Computed values

According to mBJ, InAl₄BN₆ in P3m1 has a theoretical band gap of 1.8 eV.
At the MACE-MPA-0 (machine-learned potential) level, Cu₃In₂GaO₆ in C2/m shows a volume of 13 Å³/atom.